CaSrBa$_{2}$S$_{4}$ (space group P2/m) / AM05 / cell volume per atom 28.5 Å³/atom